Within r2SCAN+rVV10, MoCl5 adsorbed on a full inhibitor layer of butanethiol (bound by BuSH + OH* → C4H9S* + H2O; 4.1 per nm²) on W native oxide, modeled as a-WO₃ with 4.1 OH/nm² (1.46 nm² cell) (remark: one patch of a glass that a learned potential made) is found to have a shortest distance from the molecule's Cl to an inhibitor's S of 3.43 Å, a height of the precursor's Mo above the undisturbed layer's top heavy atom of -0.1 Å and a net Bader charge of the adsorbed molecule of -0.03 e.